{"compound": "cubic Sc3GaN4", "space_group": "Pm-3m, cubic", "method": "DFT-PBE", "energy of mixing ΔE_mix (reference states: ScN and GaN, both in space group Fm-3m) [meV/atom]": 55.08}
{"compound": "tetragonal ScGaN2", "space_group": "P4/mmm, tetragonal", "method": "WC", "energy of mixing ΔE_mix (reference states: ScN and GaN, both in space group Fm-3m) [meV/atom]": 86.27}